DFT results

Task: estimate the transition-state theory on r2SCAN+rVV10 (no better than guessing on published processes) result for the initial uptake of tricarbonyl(1,3-cyclohexadiene)ruthenium with no inhibitor on bare C54-TiSi2(001) versus amorphous SiO2 with 4.1 OH per nm² (precursor at 10 Pa) (remark: this method missed its lab check on sticking probabilities; first steps on ideal surfaces, not a film's selectivity; one patch of a glass that a learned potential made; the limits are for a further step that takes 1 s or no time; the slab has a lower form; this approach missed its lab check on selectivity; uptake on SiO2 may be too low; uptake on TiSi2(001) may be too high).
Answer: lower limit of log10 of the uptake rate on TiSi2(001) over that on SiO2 (150 °C) 4.6, lower limit of log10 of the uptake rate on TiSi2(001) over that on SiO2 (250 °C) 4.8, lower limit of log10 of the uptake rate on TiSi2(001) over that on SiO2 (350 °C) 4.9, upper limit of log10 of the uptake rate on TiSi2(001) over that on SiO2 (150 °C) 12.4, upper limit of log10 of the uptake rate on TiSi2(001) over that on SiO2 (250 °C) 13.5 and upper limit of log10 of the uptake rate on TiSi2(001) over that on SiO2 (350 °C) 12.0